Arsenic substituting for selenium (site 4 of 8) in a sheet of SnGeSb4Se8 (dopant: As, 12.5%) was studied in DFT-LDA, where its calculated energy separation between the highest filled and lowest empty states equals 0.000 eV.